Computed values

With DFT (PBEsol), we obtain for Cd1 Hg1 S5 Zn3 (R3m, #160) a ΔHf of -0.6 eV per atom. With r2SCAN+D3(BJ), we obtain for a Hg-on-Ga substitution (Hg_Ga) (site 2 of 8) in ordered GaSe0.75S0.25 (P3m1, #156) (12.5% Hg) a unit cell dimension a of 3.710 Å, a lattice constant c of 31.95 Å, a mean distance between the dopant and its 4 nearest neighbours of 2.668 Å and a volume change per atom of 0.303 %. Calculations on ordered Sn0.5Ge0.5 (R-3m, #166) with r2SCAN meta-GGA yield an electronic density of states near the Fermi level (within about 0.2 eV) of 0.158 states/eV per atom. Calculations on Pb2HfTiO6 (P4mm) with DFT (PBEsol) yield a unit cell dimension a of 5.631 Å, a lattice constant c of 4.187 Å, a crystallographic density Dx of 9.215 g/cm³, a nearest-neighbor distance averaged over all atoms of 2.045 Å and an average nearest-neighbor distance around Pb (CN = 8) of 2.693 Å. Calculations on a Mn-on-Ga substitution (Mn_Ga) in Ga1 N1 (1 in 18) with MACE-MPA-0 (machine-learned potential) yield a ΔE_sub of 1.4 eV. Calculations on a two-dimensional crystal of O3 Pd1 Se1 (P21/m, #11) (2 layers) with rev-vdW-DF2 yield a cleaving energy of 0.4 J/m^2. Calculations on Au1 Ni2 Sn1(110) surface (Fm-3m, #225) (8.8 Å film) with DFT-LDA yield an electronic density of states near the Fermi level (within about 0.2 eV) of 0.657 states/eV per atom. With DFT (PBEsol), we obtain for a Ta-on-Hf substitution (Ta_Hf) (site 1 of 2) in C4 Hf2 Mo1 Si1 (P3m1, #156) (1 in 8) a unit cell dimension a of 3.364 Å, a lattice constant c of 10.93 Å, a mean distance between the dopant and its 4 nearest neighbours of 2.047 Å and a volume change per atom of -0.851 %. Calculations on Pd1 Pt1 Si1(100) surface (I-4m2, #119) (4.1 Å film) with PW91 yield an electronic density of states near the Fermi level (within about 0.2 eV) of 0.423 states/eV per atom. With DFT (PBEsol), we obtain for a Ba-on-Y substitution (Ba_Y) (site 1 of 2) in In1 N3 Sc1 Y1 (P3m1, #156) (1 in 6) a unit cell dimension a of 3.346 Å, a lattice constant c of 16.04 Å, a mean distance between the dopant and its 6 nearest neighbours of 2.564 Å and a volume change per atom of 2.495 %. Calculations on Sn2 V1(010) surface (Fddd, #70) (7.1 Å film) with DFT (PBEsol) yield a vacuum work function of 4.3 eV. Calculations on cubic BAs (F-43m, #216) with r2SCAN meta-GGA yield a ΔHf of -0.1 eV per atom. Calculations on Cd4 S4 Se1 Zn1 (Cm, #8) with DFT (PBEsol) yield a cell volume per atom of 24 Å^3/atom. With r2SCAN meta-GGA, we obtain for neutral Ga on the P site (Ga_P) in Al1 As1 Ga3 P3 (R3m, #160) (32-atom cell, from the pure elements) (remark: doubtful: it includes the strain energy of another functional's geometry) a formation energy E_f of 3.1 eV. Calculations on In1 O3 Sc1(100) surface (C2/m, #12) (5.7 Å film) with MACE-MPA-0+D3(BJ) (machine-learned potential) yield an E_surf of 1.1 J/m^2. Calculations on tetragonal ZnF2(110) surface (10.2 Å film) with PBE0@PBE yield a calculated energy gap of 6.4 eV. Experimentally, bulk ZnF2 (P42/mnm) has a band gap of 7.0 eV.